First-principles data

formula  symmetry  functional  remark  magnetic moment [μB per atom]
Zn8Al15VO32  R-3m, No. 166  r2SCANh  the magnetic order is undecided  0.0